r²SCAN ΔSCF on r²SCAN+rVV10 geometries predicts that a C atom (in C4H12NSi; bonded to 2 H, N and C; one of 2 alike) of reacted SiH2(NEt2)2 (split into C4H12NSi (on Si) and C4H10N (on Si)) on bare Si(100), with buckled dimers (p(2×2)) (coverage 0.42 per nm²) (remark: its lab check passed, but had no case like this; other products may be lower) has a C 1s binding energy (referenced to the vacuum level of the adsorbate-free surface, calibrated to one measured line) of 291.16 eV. HISS gives Si on Hf's site next to a vacancy of O in monoclinic HfO2 (P21/c) (on the O site with 3 Hf neighbours at a mean 2.08 Å, net spin 1 μB at charge +1 and 0 μB at charge 0, in a metastable form at charge +1) (remark: one charge is never the lowest (negative U); such values missed their lab check) a Franck–Condon shift d<sub>FC</sub> in charge state +1, from the geometry of charge state 0 of 1.61 eV, a Huang–Rhys factor in charge state +1, starting from the geometry of charge state 0 of 49, an effective harmonic phonon energy of the q = +1 potential energy curve in the +1/0 configuration coordinate diagram of 29 meV, a Franck–Condon shift d<sub>FC</sub> in charge state 0, from the geometry of charge state +1 of 1.63 eV, a Huang–Rhys factor in charge state 0, starting from the geometry of charge state +1 of 42 and an effective harmonic phonon energy of the q = 0 potential energy curve in the +1/0 configuration coordinate diagram of 35 meV. DFT-r2SCAN predicts that an O atom (bonded to 4 In; 3.59 Å from the defect) at an O vacancy (charge +2; the missing O was bonded to 3 In and 1 Ga; nearest metals Ga at 2.0 Å, In at 2.3 Å, In at 2.7 Å, In at 2.8 Å and In at 3.1 Å) in a-InGaO (In:Ga = 3:1) (remark: not checked against measurements; a learned potential made the glass; without the cell's charged background, about 0.2 eV higher per unit of positive charge; with the core hole its sign may differ) has an initial-state ΔBE(O 1s) vs. the O mean in the defect-free film of 0.81 eV and an initial-state chemical shift of the O 1s XPS binding energy from the same atom's defect-free value of 0.29 eV. DFT-r2SCAN gives a Zn atom (bonded to 4 O; 3.63 Å from the defect) at an O vacancy (charge +2; the missing O was bonded to 2 In and 1 Zn; nearest metals In at 2.3 Å, In at 2.5 Å, Zn at 2.8 Å, Ga at 2.9 Å and Ga at 3.0 Å) in a-InGaZnO (In:Ga:Zn = 2:1:3) (remark: not checked against measurements; a learned potential made the glass; without the cell's charged background, about 0.2 eV higher per unit of positive charge; with the core hole its sign may differ) an initial-state ΔBE(Zn 1s) vs. the Zn mean in the defect-free film of -0.22 eV and an initial-state chemical shift of the Zn 1s XPS binding energy from the same atom's defect-free value of -0.11 eV. transition-state theory on HSE06-D3(BJ)//r²SCAN+rVV10 predicts that the etch step *Ti + *OH + HCl(g) → *Ti-Cl + H2O(g) (HCl turning OH into H2O) on hydroxylated anatase TiO<sub>2</sub>(001), with 4.7 terminal OH per nm² (cell area 1.28 nm²) (remark: not checked against measurements; the products lie above the transition state) has a log10 of the rate per empty site in s⁻¹ for gas-phase reactant at 1 Torr crossing the barrier at 25 °C of 0.9, a log10 of the rate per empty site in s⁻¹ for gas-phase reactant at 1 Torr crossing the barrier at 250 °C of 1.2, a log10 of the rate per empty site in s⁻¹ for gas-phase reactant at 1 Torr crossing the barrier at 600 °C of 1.4, a log10 of the kinetic constant in s⁻¹ for the adsorbed molecule passing over the barrier at 25 °C of 2.4, a log10 of the kinetic constant in s⁻¹ for the adsorbed molecule passing over the barrier at 250 °C of 6.4 and a log10 of the kinetic constant in s⁻¹ for the adsorbed molecule passing over the barrier at 600 °C of 8.5. PBE0-D3(BJ)/SMD//B3LYP-D4 with 12 explicit outer waters gives the solution-phase reaction C<sub>2</sub>H<sub>5</sub>NO<sub>2</sub> + [Hf(C<sub>2</sub>H<sub>4</sub>NO<sub>2</sub>)(OH)<sub>5</sub>]²⁻ → H<sub>2</sub>O + [Hf(C<sub>2</sub>H<sub>4</sub>NO<sub>2</sub>)<sub>2</sub>(OH)<sub>4</sub>]²⁻ (solvent: water) (ligand, in any protonation state: glycinate) (remark: not checked against measurements, and ωB97M-V/SMD's mean absolute error on binding constants is 2.5 log units) a logarithm of the equilibrium constant (log_10 K) at 25 °C of -1.1. TASK on r²SCAN geometries predicts that Pmc21 MgZnO<sub>2</sub> doped with 1.3×10^21 cm^-3 Ge on Mg sites (6.25% substitution) (chemically ordered alloy, periodic neutral impurities, r2SCAN lattice of the undoped host, spin-orbit coupling neglected) (remark: not checked against measurements; the valence band edge is ill-defined) has a calculated centroid of the lowest in-gap impurity band above the VBM of 0.19 eV, a calculated E<sub>min</sub>(IB) − E<sub>VBM</sub> for the lowest in-gap impurity band of 0.10 eV, a calculated lowest in-gap IB top above the VBM of 0.28 eV, a fractional occupation of the lowest impurity band within the gap of 100 %, a Ge character of the lowest in-gap impurity band of 0.0 % and a projection onto Ge's neighbours of the lowest-lying in-gap impurity band of 22 %. DFT-PBEsol predicts that the band of the O-H stretch of hydrogen-bonded OH bonded to Hf (one mode per cell) at the reacting site before the step O-Hf(C5H5)(OH)2* + H2O → O-Hf(OH)3* + CpH (earlier: HfCp(NMe2)3 binds at O-H and loses NMe2 as HNMe2, then H2O replaces the grafted group's NMe2 with OH, releasing HNMe2 (twice)) on (101) surface of α-cristobalite SiO<sub>2</sub> with 4.9 Q³ silanols/nm² (simulation cell of 1.6 nm²) (remark: not checked against measurements; rough, from few k-points) has an in-plane IR intensity per cell (x + y) of 1300 km/mol. LAK with a full core hole on r²SCAN geometries gives an O atom (neighbours Zn at 1.97 Å (which has 4 O), In at 2.02 Å (5 O), Zn at 2.04 Å (5 O); 3.74 Å from the defect) at an O vacancy (charge 0; the missing O was bonded to 1 In and 3 Zn; nearest metals Zn at 1.9 Å, In at 2.2 Å, Zn at 2.3 Å, Zn at 2.3 Å and In at 3.3 Å) in a-InZnO (In:Zn = 2:1) (convolved with a 1 eV broadening function, energies calibrated on the observed peak of ZnO) (remark: not checked against measurements; a learned potential made the glass; includes a lasting rearrangement of the glass) a X-ray absorption cross-section σ at O K-edge peak 1 of 3 of 0.77 Mb, a maximum cross-section σ<sub>max</sub> of O K-edge absorption peak 2 of 3 of 0.85 Mb and an O K-edge XANES peak cross-section (peak 3 of 3) of 0.52 Mb. rev-vdW-DF2 gives Cp2Ru on a clean Ir(111) surface (not dissociated, surface concentration 0.98E14 cm-2) (remark: the same calculation in r2SCAN+rVV10 missed its lab check; partly dissociated, with a bond stretched by over 18%; at best metastable, as a reacted form is lower in r2SCAN+rVV10) an E<sub>ad</sub> (negative values indicate attraction to the surface) of -2.08 eV. DD-PBE0 on HSE06 geometries predicts that a Mn<sub>La</sub> center in A-type La<sub>2</sub>O<sub>3</sub> (charge 0, spin 2, about C1 symmetry, nucleus: La with 7 O at 2.34 to 2.98 Å, 3.91 Å from the atom with the most spin) has a site spin magnetisation (Voronoi-cell integration) of 0.003 electrons. rev-vdW-DF2//r²SCAN+rVV10 gives the reaction H(g) → H(surface) on initially bare cubic TaN(100), after adsorbing 5.2 H per nm² (0.77 nm² cell) (remark: not checked against measurements; r2SCAN+rVV10's magnetism here may be an artefact; the slab may be too thin; the starting surface has a lower form) an average ΔE of reaction over the coverage range from zero to the present coverage of -2.71 eV. harmonic transition-state theory on r²SCAN+rVV10//rev-vdW-DF2 predicts that the reaction Mo(N(CH<sub>3</sub>)<sub>2</sub>)4* → Mo(CH<sub>3</sub>NCH<sub>2</sub>)(N(CH<sub>3</sub>)<sub>2</sub>)3* + H* on Mo(110) precovered with 9.1 CO per nm² (A = 1.75 nm²) (remark: the same calculation in rev-vdW-DF2 missed its lab check on clean surfaces' barriers; may be too fast, as any rise to the separated fragments isn't counted) has a log10(k<sub>1</sub>/s⁻¹), forward step, T = 200 °C of 10.9, a log10(k<sub>1</sub>/s⁻¹), forward step, T = 300 °C of 11.3 and a log10(k<sub>1</sub>/s⁻¹), forward step, T = 400 °C of 11.6. PBEsol ΔSCF on r²SCAN+rVV10 geometries gives a surface Al atom (bonded to 4 N, and to W of the adsorbate; 1.1 Å below the adsorbate-free surface's top heavy atom) beside reacted W(NtBu)2(NMe2)2 (split into C10H24N3W (on Al and N) and C2H6N (on Al)) on clean (10-10) surface of AlN (0.59 nm⁻² coverage) (remark: its lab check passed, but had no case like this; other products may be lower) an Al 2p3/2 core-level shift with respect to the substrate line of 0.12 eV. harmonic transition-state theory on RPBE//rev-vdW-DF2 predicts that the SiH(CH<sub>3</sub>)<sub>3</sub>* → Si(CH<sub>3</sub>)<sub>3</sub>* + H* step on ruthenium(0001) carrying 3.1 preadsorbed N,N'-dimethylacetamidinate (Me-amd) ligands per nm² (1.59 nm² cell, Me-amd: N,N'-dimethylacetamidinate) (remark: the barrier may be too high, as the path starts above the reactants' lowest state; may be too fast, as any rise to the separated fragments isn't counted; the reactant is unbound in this method, so this means little) has a log10(k<sub>1</sub>/s⁻¹), forward step, T = 200 °C of -21.0, a log10(k<sub>1</sub>/s⁻¹), forward step, T = 300 °C of -15.6 and a log10(k<sub>1</sub>/s⁻¹), forward step, T = 400 °C of -11.9. PBEsol on r²SCAN geometries predicts that an extra In atom in amorphous W50Si20N30 (relaxed from the largest voids, mean over sites) (remark: the same calculation in r2SCAN missed its lab check; a learned potential made the glass; an estimate, as the glass settled further at some sites; the glass settled further at some sites; other atoms move most in some hops; single hops understate the barrier to diffusion) has a solution energy at the transition state of the lowest-barrier hop (bulk In reference) of 2.98 eV.